First-principles data

At the r2SCAN level, Mo2Co (space group I4/mcm) shows a net spin moment of 0.0 μ_B/atom. According to Boltzmann equation in r²SCAN+U, V2SiO5 (space group Fddd) (remark: without scattering by spins) has a κL,max/κL,min (r2SCAN+U, 300 K) of 2.5, a lattice thermal conductivity κl along the lowest-conductivity direction, calculated with r²SCAN+U at 300 K of 6.87 W/m-K and an average lattice thermal conductivity at 300 K from the Boltzmann transport equation with r2SCAN+U of 13.20 W/m-K. According to r²SCANh, Fe4O5 (space group Cmcm) (remark: the magnetic order is undecided) has a highest magnetic moment on any atom of 3.76 Bohr magnetons, a magnetization of 0.60 T and a magnetic energy difference ΔE = E_other − EFM (lowest-energy other order) of -64 meV per magnetic atom. At the r²SCAN+rVV10 level, VS (space group Cmcm) shows a bulk modulus B of 101 GPa. At the r2SCAN level, Al3Ti4Ta2NbO20 (space group C2/m) shows a rigidity modulus of 77 GPa and a Young's modulus E of 204 GPa. At the r2SCAN level, Na2TaNbO4 (space group Pmma) shows a rigidity modulus of 115 GPa and a Young's modulus E of 281 GPa. At the r2SCAN level, DyScRhAg (space group F-43m) shows an electrical resistivity due to phonon scattering at 300 K in the direction of highest conductivity, calculated with r²SCAN of 16.08 μΩ·cm, a r2SCAN electrical resistivity anisotropy ratio (max/min) of 1.00, a r2SCAN electron-phonon resistivity at 77 K in the Ziman approximation of 3.28 μΩ·cm, a r2SCAN phonon-limited TCR at 300 K of 0.346 % per K, a Drude mean free time of electrons at 300 K from the r2SCAN functional of 10.4 fs and a Drude plasma frequency calculated with r2SCAN of 5.40 eV. According to HSE06, Ca(OH)Br (space group P63mc) has a calculated Eg (direct) of 5.59 eV and a calculated Eg (with SOC) of 5.40 eV.